Calculated properties

* tetragonal rutile tin(IV) oxide, Rh-for-Sn substitution (RhSn), charge 0, spin 1/2, about D2h symmetry, nucleus: Sn with 6 O at 2.06 to 2.07 Å, 5.87 Å from the atom with the most spin, mean of 4 alike: DD-PBE0 on HSE06 geometries (remark: the isotropic part lacks core polarization) isotropic component of the tin-119 hyperfine tensor 1.99 MHz, A$_{dip}$(¹¹⁹Sn) (A∥ = A$_{iso}$ + 2A_dip) -0.07 MHz